Formula & Symmetry & System & Theory & Remark & Result \\
\hline
Pd/1H-MoSe2 monolayer with one upper-face Se monovacancy (one Pd atom, no substrate) & - & - & rev-vdW-DF2 on r2SCAN+rVV10 geometries & not checked against measurements & through-layer migration barrier for an atom landing on the upper face, relative to its landing site 4.66 eV; bottom-to-top penetration barrier (Eb) from the as-landed adsorbed state 2.53 eV \\
bare W(110) & - & ordered monolayer of the alcohol C18H38O (R-OH → RO* + ½ H2, R = octadecyl) & optB88-vdW on rev-vdW-DF2 geometries & not checked against measurements; a small difference, which magnifies errors & reaction energy per additional molecule as coverage goes from 3.54 to 4.04 nm⁻² (negative if favourable) -3.1 eV; reaction energy per additional molecule as coverage goes from 4.04 to 4.72 nm⁻² (negative if favourable) -3.4 eV \\
monoclinic HfO2 & P2_1/c & Si substituting for Hf (SiHf), net spin 1 μB at charge +1 and 0 μB at charge 0 & DD-r2SCAN & the host also self-traps holes; such values missed their lab check & vertical photoionization energy for hole emission from charge state +1 2.77 eV \\
scandium-doped Hf0.5Zr0.5O2 in the polar Pca2_1 phase, Sc on 6.25% of cation sites with compensating V_O on 1.56% of O sites & - & (001) film at 0% biaxial strain, one quasi-random Hf15Zr15Sc2O63 cell, uniform polarization reversal through the tetragonal structure & DFT-PBEsol & the same calculation in r2SCAN+rVV10 missed its lab check; real films switch at far lower fields & intrinsic coercive field for forward switching, from the steepest slope of the energy path 11.6 MV/cm; intrinsic coercive field from max. dE/dP along the path, backward switching 10.5 MV/cm \\
SiO2 on Si(110) & - & Si atom (bonded to 3 Si at 2.36 to 2.49 Å; 2.1 Å from the defect's centre; 7.0 Å into the Si from the interface) at a Si vacancy (charge 0; 6.7 Å into the Si from the interface) in a stack & HSE06 ΔSCF & atoms' shifts narrowly missed their lab check; one small model of the interface; the frozen core made Si's shifts 12% too large in test molecules & Si 2p chemical shift relative to the same atom in the absence of the defect 0.09 eV \\
Co(0001) with 1.2 I per nm² on its terrace & - & etch step *Co + *I → CoI(g) (the Co is an adatom, and takes I from the terrace), 0.84 nm² cell & rev-vdW-DF2//r2SCAN+rVV10 & not checked against measurements; a higher saddle may lie on the way & kinetic barrier 0.18 eV; reverse activation barrier relative to the adsorbed products 0.02 eV \\
alpha-quartz SiO2 & P3221 & C on Si's site next to Mg on Si's site, charge -1, spin 1/2, about C1 symmetry, nucleus: Si with 4 O at 1.60 to 1.66 Å, 1.66 Å from the atom with the most spin & DFT-HSE06 & - & Voronoi spin population of the atom -0.003 electrons; s-orbital spin population in the atom's PAW sphere -0.004 electrons; atomic p spin population ρp (PAW sphere) -0.008 electrons; d-orbital spin population in the atom's PAW sphere 0.003 electrons \\
aqueous half-reaction [Cu(OH)(H2O)5]²⁺ + H⁺ + e⁻ ⇌ [Cu(H2O)6]²⁺ & - & - & r2SCAN-D4/SMD//B3LYP-D4 with no outer waters & the same calculation in ωB97M-V/SMD missed its lab check; the method's mean absolute error on like measurements is 0.26 V; a ligand is largely a radical, so the oxidation state is only formal & E° vs SHE 2.68 V \\
F adsorbed on clean Ru(0001), coverage 5.3 nm⁻² & - & reaction 1/2 F2(g) → F(surface), 0.76 nm² cell & rev-vdW-DF2//r2SCAN+rVV10 & r2SCAN+rVV10 missed its lab check & coverage-averaged reaction energy, 0 → this coverage -3.07 eV; interval-averaged reaction energy (coverage from 4.0/nm² to the current coverage) -2.99 eV \\
clean Cu(111) surface & - & intact adsorbed benzotriazole, coverage 1.14 per nm² & r2SCAN on r2SCAN+rVV10 geometries & - & work function (WF) of the surface with the adsorbed species 3.23 eV \\
gaseous Rh(acac)⁺ & - & doublet, cation of: (acetylacetonato)rhodium & ωB97X-D3(BJ) & - & zero-point energy EZP 3.101 eV \\
gaseous Mo(OH)2Cl2 & - & - & ωB97M-V//ωB97X-D3(BJ) & - & ground-state spin multiplicity 3 \\
interstitial H at the Σ5 (310)[001] symmetric tilt grain boundary in bcc Mo & - & one H atom per 0.31 nm² of boundary, pulled along its normal at 0 K with the lateral lattice held, 52-site bicrystal 5.2 Å across at its narrowest with boundaries 13 Å apart, strain counted from the clean bicrystal's length & DFT-r2SCAN & - & distance between the H-Mo neighbours that the load stretches most (at the highest stress) 3.12 Å; radius of the largest void, to the nearest nucleus (at the highest stress) 2.2 Å; largest lateral slip between neighbouring atoms (at the highest stress) 0.2 Å \\
elementary step *SiClN(C(CH3)(NCH(CH3)2))(CH(CH3)2) → *SiN(C(CH3)(NCH(CH3)2))(CH(CH3)2) + *Cl on the Ni/Si termination of NiSi(111) & - & - & rev-vdW-DF2 & this method missed its lab check; the surface itself rearranges & reaction barrier measured from the adsorbed reactant 0.32 eV \\
InGaZnO4 (R3m) with [Sb_Ga] = 7.7×10²⁰ cm⁻³ (6.25% of all Ga sites) & - & crystal with Ga and Zn in separate layers, periodic array of neutral dopants, at the undoped r2SCAN lattice, no spin-orbit coupling & LAK on r2SCAN geometries & not checked against measurements & calculated mean energy of the Sb s level in the gap (above the valence band edge) 1.73 eV; calculated bottom of the Sb s level in the gap (above the valence band edge) 1.64 eV; calculated top of the Sb s level in the gap (above the valence band edge) 1.78 eV; filling of the Sb s level in the gap 100 %; share on Sb of the Sb s level in the gap 31 % \\
MoO2Cl2 on free-standing monolayer MoS2 with 1/16 of the top-layer S atoms removed & - & coverage 0.72 per nm², intact & ωB97M-V//r2SCAN+rVV10 & not checked against measurements; at best metastable, as a reacted form is lower in r2SCAN+rVV10 & adsorbate binding energy Eb (more negative = stronger binding) -0.57 eV \\
bare tungsten(110) versus amorphous SiO2, OH coverage 4.1 nm⁻² & - & initial uptake of bis(cyclopentadienyl)dimethylhafnium after the inhibitor trimethoxy(propyl)silane (100 Pa; a layer with a one-molecule gap in each cell wherever it stays), precursor at 10 Pa & transition-state theory on optB88-vdW//r2SCAN+rVV10 (no better than guessing on published processes) & r2SCAN+rVV10 missed its lab check on sticking probabilities; first steps on ideal surfaces, not a film's selectivity; one patch of a glass that a learned potential made; the slab has a lower form; this approach missed its lab check on selectivity & orders of magnitude by which uptake on W(110) is faster than on SiO2 at 150 °C 0.0 \\
otherwise H-covered Si(001)-2×1 & - & band of the bend of CH bonded to C and Si (the 3rd highest in wavenumber of 3 such; one mode per cell) at the reacting site after the step C2H2(g) → C2H2* (at the two atoms of one dimer (bare Si and bare Si)), 2.4 nm² cell & rev-vdW-DF2 & the product may have lower forms & harmonic frequency 676 cm-1 \\
gas-phase ion-pair dissociation e⁻ + InClI2 → InI2⁺ + Cl⁻ + e⁻ & - & - & CCSD(T)//ωB97X-D3(BJ) & not checked against measurements & thermodynamic energy threshold E_thr at 0 K 7.46 eV \\
amorphous WO3 with 4.1 OH per nm² (a model of tungsten's native oxide) & - & reaction O-[C3H9Si]* + MoO2Cl2 → O-MoOCl2(O[C3H9Si])* at a full inhibitor layer of (dimethylamino)trimethylsilane (bound by SiMe3(NMe2) + H* → SiC3H9* + C2H7N; 2.7 per nm²), less one molecule per cell,, 1.46 nm² cell, gas at 10 Pa & transition-state theory on HSE06-D3(BJ)//r2SCAN+rVV10 & not checked against measurements; one patch of a glass that a learned potential made; the product can fall back, so it assumes a further step that takes 1 s; with estimated vibrations & log10 of the net rate per site in s⁻¹ at 250 °C, ignoring competing reactions -9.9; log10 of the net rate per site in s⁻¹ at 400 °C, ignoring competing reactions -10.5; log10 of the net rate per site in s⁻¹ at 550 °C, ignoring competing reactions -11.3 \\
C2H2 on the Si-terminated PtSi(011) surface (axes b < a < c) & - & - & rev-vdW-DF2 & this method missed its lab check on binding energies & harmonic Gibbs free energy of adsorption at 10 Pa and 200 °C -1.02 eV; harmonic Gibbs free energy of adsorption at 10 Pa and 300 °C -0.77 eV; harmonic Gibbs free energy of adsorption at 10 Pa and 400 °C -0.52 eV \\
InGaZnO4 & P2/m & antisite Zn on the In sublattice (ZnIn), Ga and Zn ordered in rows, charge 0, spin 1/2, on the In site with 6 O at a mean 2.19 Å, about C2h symmetry, nucleus: O with 2 Zn at 2.00 to 2.04 Å and 2 In at 2.18 Å, with the most spin, mean of 4 alike & PBEsol on HSE06 geometries & - & a_iso(¹⁷O) -10.8 MHz; anisotropic ¹⁷O hyperfine coupling constant b (A∥ = a + 2b) -20.8 MHz; electric quadrupole interaction constant eQV_zz/h of O-17 -2.22 MHz; Voronoi spin population of the atom 0.134 electrons \\
clean c-TaN(100) with a distorted structure & - & surface Ta atom (bonded to 5 N, and to C of the adsorbate; 0.6 Å below the adsorbate-free surface's top heavy atom) beside intact adsorbed pyridine, coverage 0.65 per nm² & RPBE ΔSCF on r2SCAN+rVV10 geometries & its lab check passed, but had no case like this; the thin slab distorts; the surface is metastable, as it has a lower form; the slab is probably too thin, so it may be 0.4 eV off & Ta 4f7/2 binding energy shift relative to the substrate peak -0.19 eV \\
adsorbed PH3 on a bare β-Ga2O3 (010) surface & - & coverage 0.73 per nm², intact & r2SCAN+rVV10 & the surface is metastable, as it has a lower form & deformation energy of the surface 0.35 eV; energy cost of distorting the adsorbate from its free geometry to its adsorbed geometry 0.16 eV; adsorbate-surface interaction energy E_int at the adsorbed geometry -1.76 eV; change in nonlocal dispersion energy on adsorption -0.18 eV; change in vibrational zero-point energy (ZPE) due to adsorption 0.10 eV; maximum harmonic frequency of the adsorbate 2531 cm-1 \\